Calculated properties

Crystal, Space group, System, Method, Remark, Calculated E_gap [eV], lab value
Sr4Li3AgAs4, Imm2, -, HSE, -, 1.46, -
GeSi2, P-3m1, under 2 GPa pressure, B3PW91, -, 1.56, -
SrCrF6, P312, -, GGA-PBEsol, -, 0.00, -
AlBP2, P3m1, "ε = +2% along [11-20], all other strain components zero", r²SCAN, -, 0.69, -
Co2TaSi2, I4/mmm, -, PBEsol+DMFT, -, 0.00, -
GaIn4P2As3, Imm2, -, r²SCAN, -, 0.47, -
GaN, -, uniaxially strained by -1.2% along [1-100], r²SCAN, -, 2.27, "unstrained GaN (wurtzite, P63mc): band gap = 3.42 eV (300 K)"
K5H4F, R-3m, applied [0001]–[11-20] shear of +1.2%, HSE, -, 4.53, -
PdCuAsSe, P4/nmm, -, LDA (VWN), -, 0.00, -
ordered Mg0.8Zn0.2S0.2Se0.8, R3m, -, PBE0, -, 3.74, -
VRh, Cmmm, uniaxially strained by -0.8% along [001], DFT-LDA, -, 0.00, -
InScAu2Si2, P-6m2, -, r²SCAN, -, 0.00, -
ScSi2, I4_1/amd, -, HSE, -, 0.00, -
ordered Ir3Si0.5Ge0.5, I-42m, uniaxially strained by +2.25% along [001], r2SCAN-L, -, 0.00, -
diamond cubic Sn, -, under 0.5 GPa pressure, SCAN, -, 0.00, "Sn (α, Fd-3m) at ambient pressure: band gap = 0.0 eV (0 K)"
BeZn2S2Se, P3m1, -, HSEsol, -, 3.02, -
ScNiRhSi2, I-4m2, -, GGA-PBEsol, -, 0.00, -
InGaB2As4, Amm2, on the lattice of InGaB2P4, HSE, doubtful, 0.33, -
zinc-blende BeS, F-43m, under 1.5 GPa pressure, HSE, -, 4.12, BeS (F-43m) at ambient pressure: band gap = 5.5 eV
ordered In0.625Al0.375P0.625As0.375, P3m1, -, HSE, -, 1.46, -
CsAuCdSe2, Cmme, -, WC, -, 1.60, -
ordered Cs0.5K0.5CaP, P4mm, -, TASK, -, 3.09, -
In2AlSb3, P3m1, -, r²SCAN, -, 0.54, -
CdI2-type NiO2, -, uniaxially strained by -0.8% along [1-100], rVV10, doubtful: it relaxed to a cell whose proportions differ from the given one's by over 8%, 0.63, -